* YSc2S3 in P-3m1: r²SCAN magnetic moment 0.0 μ_B/atom
* Sr₄N₂IBr in #166: r²SCAN magnetic moment 0.0 μ_B/atom